Simulation summary

[TASK] Na₂ThF₆ [P321, no. 150], point defect V_Na×, simulation box of 27 atoms: net spin moment of the cell = 1.002 μB, largest spin moment on one atom = 0.098 μB
[hybrid DFT (HSE06)] pyrite-type FeTe₂ [Pa3̄, no. 205], (001) surface, d_slab = 6.2 Å (remark: doubtful: this k-mesh is coarse for a metal): ionization energy = 5.7 eV
[DFT-PBEsol] LaRu₄Cu₃O₁₂ [Im3̄, no. 204], point defect S_O, on 1 of 24 sublattice sites: substitution energy = 2.2 eV
[DFT-PBEsol] AuAg15In4 [P4/mmm], Si substituting for In (site 2 of 2), 1 in 8 (remark: doubtful): substitution energy = 0.9 eV
[DFT-PBEsol] Cu₂InSe₂S [Cc, no. 9]: density of states within about 0.4 eV of the Fermi level = 0.461 states/eV per atom, shear modulus (Hill average) = 21.02 GPa, Young's modulus (Hill average) = 57.54 GPa, Poisson's ratio (Hill average) = 0.368, longitudinal speed of sound in a polycrystal = 4.244 km/s, transverse speed of sound in a polycrystal = 1.937 km/s
[DFT (r2SCAN)] Zr₃Ni₈Al [Cm, no. 8], point defect V_Zr× (next to 3 Al, 12 Ni and 1 Zr), simulation box of 36 atoms: mean outward shift of the defect site's first shell of neighbours = -0.126 Å, largest shift of a host atom = 0.702 Å
[DFT (r2SCAN)] TiCoSi [P-62m], Mg substituting for Co, 1 in 9: substitution energy = 1.7 eV
[HSE12] Nb₆WPd [I4/mmm, no. 139], (100) surface, d_slab = 11.4 Å (remark: doubtful: it includes the strain energy of another functional's geometry): surface energy = 2.6 J/m²
[HSE12s] Ti₂NbIn [Cmcm, no. 63], (001) surface, d_slab = 9.4 Å: theoretical band gap = 0.0 eV
[DFT (r2SCAN)] FeCo3Ga2 [P4/mmm], Zn substituting for Fe, 1 in 4 (remark: doubtful): largest spin moment on one atom = 3.070 μB
[DFT (r2SCAN)] Ti₃Pt [Pm3̄n, no. 223], point defect Ge_Ti, on 1 of 24 sublattice sites: lattice constant a = 5.018 Å, mean distance from the doped site to its 14 nearest neighbours = 2.921 Å, change in volume per atom = -0.279 %
[DFT (r2SCAN)] Pb3SnTe3S [Cm]: volume = 33 Å³ per atom
[hybrid DFT (HSE06)] RbKS [Pnma, no. 62], (010) surface, d_slab = 9.9 Å: theoretical smallest direct gap = 2.485 eV
[optB88-vdW] InGa₅Sb₆ [R3, no. 146], point defect V_Ga× (site 2 of 3), 24-atom supercell, referenced to the pure elements (remark: doubtful: it includes the strain energy of another functional's geometry): formation energy = 1.3 eV
[HISS] YNbAsO [P4/nmm], (100) surface, 5.9 Å film: density of states within about 0.2 eV of the Fermi level = 0.412 states/eV per atom
[TM] Hf₃Se₄Te₂ [P3m1, no. 156], point defect V_Te× (site 2 of 2), 36-atom supercell, referenced to the pure elements (remark: doubtful: it includes the strain energy of another functional's geometry): formation energy = 3.4 eV
[DFT (LDA)] Mg2Zn3STe4 [R3m], (11-20) surface, 4.3 Å film: ionization energy = 5.7 eV
[r2SCAN+rVV10] TaCo₆Si₆ [P6/mmm, no. 191]: volume = 11 Å³ per atom
[DFT (r2SCAN)] Gd₂Pd₆In [P3̄m1, no. 164]: volume = 19 Å³ per atom
[PBEsol+DMFT] Mn₃TeO₈ [C2/m, no. 12], point defect V_O× (site 2 of 3), simulation box of 36 atoms (remark: not the ground state): largest lasting moment of a d shell in the paramagnet = 3.898 μB, largest instantaneous moment of a d shell = 3.986 μB
[HISS] Hf₂V₂C₃ [C2/m, no. 12], (001) surface, d_slab = 10.0 Å: magnetic moment = 0.2 μB per atom
[DFT (r2SCAN)] MoNi14Ga [P4/mmm], neutral Ni vacancy (site 2 of 5), 32-atom cell, from the pure elements: formation energy = 1.2 eV
[MS-PBEl] AlCu [P2₁/m, no. 11], (010) surface, d_slab = 8.0 Å (remark: doubtful: it includes the strain energy of another functional's geometry): surface energy = 1.4 J/m²
[HSE03] CoPt₃, thin (111)-oriented layer, approx. thickness 11 Å, Fe instead of the outermost Co: magnetic moment = 0.9 μB per atom